{"compound": "Tl5TeI3", "space_group": "P1", "system": "(011) surface", "method": "band alignment in G0W0 (on r2SCAN's bands)", "E_vac − E_VBM at the G0W0 level [eV]": 5.84, "G0W0 electron affinity of the most stable surface [eV]": 3.54}
{"compound": "arsenic-doped MoSe₂ with a dopant concentration of 10^17.5 cm⁻³, grown at 1025 °C and anion share 0.7", "method": "Our DFT code (r2SCAN)", "base-10 logarithm of the hole concentration per cm³": 17.25, "acceptor ionization energy E_A [eV]": 0.103, "common logarithm of the solubility per cubic centimeter": 19.17, "thermodynamic supersaturation [eV]": -0.464}
{"compound": "ordered Ba₀.₇₅Ca₀.₂₅Tb₂PdO₅", "space_group": "Pnc2", "method": "r²SCAN", "remark": "4f moments left out", "magnetic moment per atom [μB per atom]": 0.00}
{"compound": "Mg₂Zr", "space_group": "I4/mmm", "method": "GGA-PBEsol", "density [g/cc]": 3.57, "density of states at the Fermi level [per eV per atom]": 0.83}
{"compound": "Li₂MgOF₂", "space_group": "I4/mmm", "method": "r²SCAN", "ε_∞ (r2SCAN)": 2.31}
{"compound": "PbMg(CO₃)₂", "space_group": "R-3", "method": "r²SCAN", "density [g/cc]": 5.03, "ΔE vs. competing phases [meV/atom]": -2, "atomisation energy per atom [eV/atom]": 5.51}
{"compound": "Li₂ZnIn₂O₅", "space_group": "Cm", "method": "r²SCAN", "shallow-donor binding energy in the hydrogenic effective-mass approximation [meV]": 10.85, "hydrogenic donor radius [Å]": 30.1, "static permittivity ε_s in the screened Coulomb potential of a point charge": 22.1}
{"compound": "Pb₂Cu₂Ge₃O₉", "space_group": "P-1", "system": "nonmagnetic calculation", "method": "HSE06+D3", "theoretical band gap [eV]": 2.58}
{"compound": "KCuNb₂O₆", "space_group": "C2/m", "method": "r²SCAN", "magnetic moment per atom [μB per atom]": 0.00}
{"compound": "Ag(100)|NiO|MgO|NiO at −2% strain", "method": "VASP (PBE+U)", "surface work function [eV]": 3.58, "E_ord [meV]": 72.1, "W_sep [J/m^2]": 0.422}
{"compound": "rhombohedral barium titanium oxide", "space_group": "R3m", "lab value": "BaTiO3 (P4mm): smallest direct gap = 3.05 eV (298 K, optical absorption)", "method": "HSE", "theoretical E_g (direct) [eV]": 4.33}
{"compound": "F (CN = 4) neighboring Ti (Y₂O₃ host, Δμ(O) = −2 eV)", "method": "VASP (PBEsol, Makov-Payne)", "trap depth E_t for the first electron [eV]": 1.04, "first-electron lattice relaxation energy E_rel [eV]": 1.08, "E_B [eV]": -0.0591}
{"compound": "CoSi₂-contacted silicon with a type-B interface and 1/3 P occupancy of plane 2 at a doping level of 1.95×10²⁰/cm³", "method": "Our DFT code (PBE)", "n-type barrier height φ_Bn [eV]": 0.0893, "W_sep [J/m^2]": 2.61, "Fermi level depth in the slab's bands [eV]": 0.00, "decimal logarithm of the specific contact resistivity ρ_c on the p-doped semiconductor [Ω cm²]": -8.22}
{"compound": "CeNiSi", "space_group": "I4₁md", "method": "GGA-PBEsol", "Hubbard-I f-to-conduction-band excitation energy [eV]": 1.0}
{"compound": "BaAlSi (10-10) surface", "space_group": "P-6m2", "method": "GGA-PBE", "specific surface energy [J/m^2]": 0.81}
{"compound": "bis(dimethylamino)silane at 100 °C", "method": "B3LYP-D3(BJ) saddle energies with OrbMol vibrations in transition-state theory and a hole-coating simulation", "log10 hole-coating exposure (Pa·s)": 5.42, "log10 of the fractional coverage of the slower surface": -8.90}
{"compound": "matlockite-type strontium fluoride iodide", "method": "r²SCAN", "density [g/cc]": 4.67, "ΔE vs. competing phases [meV/atom]": -46}
{"compound": "Cl on the Si face of 3C-SiC(111)", "method": "GGA-PBEsol", "remark": "counted from the hydrogen-terminated face", "additional surface stress [N/m]": -4.57}
{"compound": "ordered Hf₀.₅Zr₀.₅TeO₄", "space_group": "Pnc2", "method": "r2SCAN+D4", "density [g/cc]": 7.19, "ΔE vs. competing phases [meV/atom]": 56}
{"compound": "europium disilicide", "space_group": "P6/mmm", "method": "r²SCAN", "highest magnetic moment on any atom [μ_B]": 6.73, "magnetic polarization J [T]": 0.00, "spin polarization ratio at the Fermi energy (absolute value) [%]": 0.0, "energy change from FM to the most stable non-FM ordering [meV per magnetic atom]": -20}
{"compound": "Si: silicon with 1 Sb added and 3 Si removed, in charge state +1, structure e19e3b", "method": "r²SCAN", "E_rel (start = 0) [eV]": -0.89}
{"compound": "K3LuI6", "space_group": "R3", "method": "r2SCAN+rVV10", "cell volume per atom [Å³ per atom]": 45.1}
{"compound": "CaRh₂B₂ (011) surface", "space_group": "Fddd", "method": "r2SCAN+rVV10", "work function φ [eV]": 3.13}
{"compound": "Ta₂VB₆", "space_group": "R-3m", "method": "r²SCAN", "formation enthalpy [eV/atom]": -0.71}